Simulation summary

Within r²SCAN with spin–orbit coupling, hole transport in Y2HfO5 in No. 63 is found to have a highest power factor over relaxation time (600 K) of 26 ×10¹⁰ W/(m K² s) and a highest power factor over relaxation time (900 K) of 32 ×10¹⁰ W/(m K² s). Hole transport in Ag2Ta4O11 in No. 167 was studied in HSE06 with spin–orbit coupling, where its highest power factor over relaxation time (300 K) equals 13 ×10¹⁰ W/(m K² s), its highest power factor over relaxation time (600 K) equals 17 ×10¹⁰ W/(m K² s) and its highest power factor over relaxation time (900 K) equals 18 ×10¹⁰ W/(m K² s). Electrons in As2Te2S in R-3m was studied in HSE06 with spin–orbit coupling, where its highest power factor over relaxation time (with a coefficient of at least 100 microvolt per K, 600 K) equals 56 ×10¹⁰ W/(m K² s). Holes in C6H10N3O6PZn in P-1 was studied in r²SCAN with spin–orbit coupling (remark: The holes are so heavy that they may hop rather than move in bands, which the calculation assumes), where its highest power factor over relaxation time (300 K) equals 2.5 ×10¹⁰ W/(m K² s), its highest power factor over relaxation time (600 K) equals 2.1 ×10¹⁰ W/(m K² s) and its highest power factor over relaxation time (900 K) equals 1.8 ×10¹⁰ W/(m K² s). Holes in Cu2Al2TeS3 in C2 was studied in HSE06 with spin–orbit coupling, where its highest power factor over relaxation time (300 K) equals 24 ×10¹⁰ W/(m K² s), its highest power factor over relaxation time (600 K) equals 45 ×10¹⁰ W/(m K² s) and its highest power factor over relaxation time (900 K) equals 53 ×10¹⁰ W/(m K² s). N-type conduction in Ge5Si11 in No. 1 was studied in r²SCAN with spin–orbit coupling (remark: The undoped crystal's own electrons and holes change the coefficient by 10 μV/K or more up to 10¹⁹ per cm³ at 900 K, and the second set's often at heavier doping and lower temperature too. Those values hang on the gap, and on giving electrons and holes the same relaxation time. r2SCAN usually makes a gap too narrow. HSE06 gives these bands a gap of 1.03 eV), where its highest power factor over relaxation time (900 K) equals 67 ×10¹⁰ W/(m K² s). Within HSE06 with spin–orbit coupling, n-type conduction in ScAlO3 in No. 11 is found to have a highest power factor over relaxation time (300 K) of 9.3 ×10¹⁰ W/(m K² s), a highest power factor over relaxation time (600 K) of 20 ×10¹⁰ W/(m K² s) and a highest power factor over relaxation time (900 K) of 28 ×10¹⁰ W/(m K² s). Within HSE06 with spin–orbit coupling, n-type conduction in Ba3TiSn2O9 in No. 164 is found to have a highest power factor over relaxation time (300 K) of 4.6 ×10¹⁰ W/(m K² s). Electrons in hexagonal GeSb2Te4 in R-3m was studied in r²SCAN with spin–orbit coupling (remark: The undoped crystal's own electrons and holes change the coefficient by 10 μV/K or more up to 10¹⁸ per cm³ at 300 K, up to 10¹⁹ at 600 K and up to 10²⁰ at 900 K, and the second set's often at heavier doping and lower temperature too. Those values, of which some even have their sign reversed, hang on the gap, and on giving electrons and holes the same relaxation time. r2SCAN usually makes a gap too narrow. HSE06 gives these bands a gap of 0.21 eV), where its highest power factor over relaxation time (600 K) equals 87 ×10¹⁰ W/(m K² s) and its highest power factor over relaxation time (900 K) equals 140 ×10¹⁰ W/(m K² s). Within r²SCAN with spin–orbit coupling, holes in WMoS4 in P-3m1 (remark: The undoped crystal's own electrons and holes change the coefficient by 10 μV/K or more up to 10¹⁸ per cm³ at 900 K, and the second set's often at heavier doping and lower temperature too. Those values hang on the gap, and on giving electrons and holes the same relaxation time. r2SCAN usually makes a gap too narrow. HSE06 gives these bands a gap of 1.33 eV) is found to have a highest power factor over relaxation time (300 K) of 4.1 ×10¹⁰ W/(m K² s), a highest power factor over relaxation time (600 K) of 12 ×10¹⁰ W/(m K² s) and a highest power factor over relaxation time (900 K) of 22 ×10¹⁰ W/(m K² s). Within r²SCAN with spin–orbit coupling, n-type conduction in Sr3AlSb3 in No. 64 (remark: The undoped crystal's own electrons and holes change the coefficient by 10 μV/K or more up to 10¹⁹ per cm³ at 900 K, and the second set's often at heavier doping and lower temperature too. Those values hang on the gap, and on giving electrons and holes the same relaxation time. r2SCAN usually makes a gap too narrow. HSE06 gives these bands a gap of 0.83 eV) is found to have a highest power factor over relaxation time (300 K) of 4.5 ×10¹⁰ W/(m K² s). Electrons in Al2Mo3O12 in Pbcn was studied in HSE06 hybrid DFT (remark: The electrons are so heavy that they may hop rather than move in bands, which the calculation assumes), where its highest power factor over relaxation time (300 K) equals 6.4 ×10¹⁰ W/(m K² s), its highest power factor over relaxation time (600 K) equals 7.6 ×10¹⁰ W/(m K² s) and its highest power factor over relaxation time (900 K) equals 7.4 ×10¹⁰ W/(m K² s). Hole transport in half-Heusler TiPtGe in No. 216 was studied in HSE06 with spin–orbit coupling, where its highest power factor over relaxation time (300 K) equals 11 ×10¹⁰ W/(m K² s), its highest power factor over relaxation time (600 K) equals 33 ×10¹⁰ W/(m K² s) and its highest power factor over relaxation time (900 K) equals 60 ×10¹⁰ W/(m K² s). N-type conduction in TiMo2Se4S2 in No. 156 was studied in HSE06 with spin–orbit coupling, where its highest power factor over relaxation time (300 K) equals 13 ×10¹⁰ W/(m K² s), its highest power factor over relaxation time (600 K) equals 18 ×10¹⁰ W/(m K² s) and its highest power factor over relaxation time (900 K) equals 17 ×10¹⁰ W/(m K² s). Hole transport in fluorapatite (Ca5(PO4)3F) was studied in r²SCAN with spin–orbit coupling (remark: The holes are so heavy that they may hop rather than move in bands, which the calculation assumes), where its highest power factor over relaxation time (300 K) equals 5.1 ×10¹⁰ W/(m K² s), its highest power factor over relaxation time (600 K) equals 7.1 ×10¹⁰ W/(m K² s) and its highest power factor over relaxation time (900 K) equals 7.7 ×10¹⁰ W/(m K² s). Within HSE06 with spin–orbit coupling, hole transport in V2MoO8 in No. 12 is found to have a highest power factor over relaxation time (300 K) of 19 ×10¹⁰ W/(m K² s), a highest power factor over relaxation time (600 K) of 40 ×10¹⁰ W/(m K² s) and a highest power factor over relaxation time (900 K) of 55 ×10¹⁰ W/(m K² s). N-type conduction in Zr3Al4C6 in No. 166 was studied in HSE06 with spin–orbit coupling, where its highest power factor over relaxation time (600 K) equals 0.092 ×10¹⁰ W/(m K² s) and its highest power factor over relaxation time (900 K) equals 0.18 ×10¹⁰ W/(m K² s). N-type conduction in CuCoZrS4 in No. 74 was studied in HSE06 with spin–orbit coupling, where its highest power factor over relaxation time (300 K) equals 12 ×10¹⁰ W/(m K² s), its highest power factor over relaxation time (600 K) equals 37 ×10¹⁰ W/(m K² s) and its highest power factor over relaxation time (900 K) equals 57 ×10¹⁰ W/(m K² s). Within HSE06 with spin–orbit coupling, hole transport in InAlS3 in No. 36 is found to have a highest power factor over relaxation time (with a coefficient of at least 100 microvolt per K, 300 K) of 14 ×10¹⁰ W/(m K² s). Within r²SCAN with spin–orbit coupling, hole transport in NbSiSb in No. 129 (remark: The undoped crystal's own electrons and holes change the coefficient by 10 μV/K or more up to 10²¹ per cm³ at 300 K, up to 10²¹ at 600 K and up to 10²¹ at 900 K, and the second set's often at heavier doping and lower temperature too. Those values, of which some even have their sign reversed, hang on the overlap, and on giving electrons and holes the same relaxation time. HSE06 gives these bands no gap) is found to have a highest power factor over relaxation time (300 K) of 0.094 ×10¹⁰ W/(m K² s) and a highest power factor over relaxation time (600 K) of 0.083 ×10¹⁰ W/(m K² s). Hole transport in laitakarite (Bi4Se3) was studied in HSE06 with spin–orbit coupling, where its highest power factor over relaxation time (300 K) equals 5.2 ×10¹⁰ W/(m K² s). N-type conduction in antiperovskite Sc3PbB was studied in HSE06 with spin–orbit coupling, where its highest power factor over relaxation time (300 K) equals 2.8 ×10¹⁰ W/(m K² s), its highest power factor over relaxation time (600 K) equals 7.8 ×10¹⁰ W/(m K² s) and its highest power factor over relaxation time (900 K) equals 9.6 ×10¹⁰ W/(m K² s). Within HSE06 with spin–orbit coupling, hole transport in LiH2C5O4 in No. 2 (remark: The holes are so heavy that they may hop rather than move in bands, which the calculation assumes) is found to have a highest power factor over relaxation time (300 K) of 5.7 ×10¹⁰ W/(m K² s), a highest power factor over relaxation time (600 K) of 5.9 ×10¹⁰ W/(m K² s) and a highest power factor over relaxation time (900 K) of 5.9 ×10¹⁰ W/(m K² s). Hole transport in high-temperature BaGeO3 was studied in HSE06 with spin–orbit coupling (remark: The holes are so heavy that they may hop rather than move in bands, which the calculation assumes), where its highest power factor over relaxation time (600 K) equals 18 ×10¹⁰ W/(m K² s).